DFT results

compound & space group & functional & electronic density of states near the Fermi level (within about 0.2 eV) [states/eV per atom] \\
\hline
Al5CoNi2 & Imm2 & BEEF-vdW & 0.373 \\